DFT results

Q: What does DFT (PBEsol) give for CoFeNiV in Pmmm, orthorhombic (lattice parameters set to VRuCoNi values) (remark: doubtful)?
A: The electronic density of states near the Fermi level (within about 0.2 eV) is 0.566 states/eV per atom, the mean Fermi speed is 2.924 10⁵ m/s, the spin polarization near EF is -72.46 %, the max. atomic spin moment ms is 1.920 Bohr magnetons, the magnetocrystalline anisotropy energy (positive for an easy axis) is -0.012 meV/atom and the K_MCA (> 0 for an easy axis) is -0.166 MJ/m³.

Task: estimate the r2SCAN meta-GGA result for YNiAl2 in Cmcm.
Answer: electronic density of states near the Fermi level (within about 0.2 eV) 0.403 states/eV per atom

Task: estimate the SCAN result for Ti3CoPt2Si3 in P3m1.
Answer: electronic density of states near the Fermi level (within about 0.2 eV) 0.528 states/eV per atom

Q: What does HSE06 hybrid DFT give for NbTe6Ti2 in C2/m, monoclinic?
A: The electronic density of states near the Fermi level (within about 0.2 eV) is 0.447 states/eV per atom.

Task: estimate the optB86b-vdW result for Cu3Li in Pm-3m, cubic (remark: doubtful: the k-mesh, or the interpolation on it, may be too coarse).
Answer: electronic density of states near the Fermi level (within about 0.2 eV) 0.351 states/eV per atom and mean Fermi speed 7.655 10⁵ m/s

Q: What does r2SCAN meta-GGA give for Li2PbSi in F-43m, cubic?
A: The electronic density of states near the Fermi level (within about 0.2 eV) is 0.312 states/eV per atom and the mean Fermi speed is 6.024 10⁵ m/s.

Q: What does AM05 give for Ba2ZrNbO6 in P4/mmm?
A: The electronic density of states near the Fermi level (within about 0.2 eV) is 0.248 states/eV per atom.

Task: estimate the MS1 result for chromium tritelluride in P21/m, monoclinic.
Answer: electronic density of states near the Fermi level (within about 0.2 eV) 0.406 states/eV per atom, spin polarization near EF 8.75 % and max. atomic spin moment ms 2.548 Bohr magnetons